Compound  Symmetry  Theory  Result
YAl2Si2  P-3m1  r²SCAN  formation energy -0.41 eV per atom
LaCoAg  Pmma  r²SCAN  states at the Fermi level per eV per atom of its element (La 5d) 0.60; states at the Fermi level per eV per atom of its element (La 4f) 0.065; states at the Fermi level per eV per atom of its element (Co 3d) 0.54; states at the Fermi level per eV per atom of its element (Ag 4d) 0.027
PtTl2  I4/mcm  r²SCAN  reflectance (450 nm) 60 %; reflectance (550 nm) 63 %; reflectance (633 nm) 69 %; reflectance (650 nm) 69 %
SrNiNpS3  Cmcm  r²SCAN  electron mass (along a) 0.32 m_e; electron mass (along c) 1.1 m_e; electron mass (along b) 2.9 m_e
Ti3Rh2Zn  P-3m1  r²SCAN  reflectance (450 nm) 48 %; reflectance (550 nm) 48 %; reflectance (633 nm) 56 %; reflectance (650 nm) 57 %
Fe11Ti5O24  P1  r²SCAN+U  mean Bader charge (Fe) 1.73 e; mean Bader charge (Ti) 2.35 e; mean Bader charge (O) -1.28 e
K2Pb2USe6  C2/m  r²SCAN+rVV10 shifted to the HSE06 gap  refractive index at 589 nm (perpendicular to the ab plane) 2.53; refractive index at 589 nm (along a) 3.35; refractive index at 589 nm (along b) 3.45
Ti3Sb2  Pnma  r²SCAN  formation energy -0.54 eV per atom